1. acidic hydrolysis of Si(NH2)3-OSiH3 (a SiON cluster model) at the Si-O bond by H3O⁺ in aqueous solution, associative attack at 1 molar etchant, with 3 more water molecules included explicitly: LC-ωPBE-D3(BJ)/SMD//B3LYP-D4 (remark: this method missed its lab check) Gibbs energy of the reactant complex relative to the separated reactants (25 °C) -20.6 kJ/mol, Gibbs energy of the first transition state relative to the separated reactants (Si-O forms, 25 °C) 1.7 kJ/mol, Gibbs energy of the first intermediate relative to the separated reactants (adduct, 25 °C) -28.3 kJ/mol, Gibbs energy of the second transition state relative to the separated reactants (3 H transfers, 25 °C) -2.8 kJ/mol, Gibbs energy of the second intermediate relative to the separated reactants (adduct, 25 °C) -82.3 kJ/mol, Gibbs energy of the third transition state relative to the separated reactants (Si-O forms and 2 H transfers, 25 °C) -21.6 kJ/mol
2. the aqueous cleavage of the Si-N bond of Si(OH)3-N(CH3)2 (a cluster model of SiCN) by H3PO4, 3 further explicit waters, etchant at 1 mol/L, associative path: ωB97M-V/C-PCM//B3LYP-D4 (remark: this method missed its lab check) Gibbs energy of the reactant complex relative to the separated reactants (25 °C) -28.8 kJ/mol, Gibbs energy of the first transition state relative to the separated reactants (Si-O forms, 25 °C) -16.5 kJ/mol, Gibbs energy of the intermediate relative to the separated reactants (adduct, 25 °C) -44.8 kJ/mol, Gibbs energy of the second transition state relative to the separated reactants (Si-N breaks, 25 °C) -19.1 kJ/mol, Gibbs energy of the product complex relative to the separated reactants (25 °C) -103.2 kJ/mol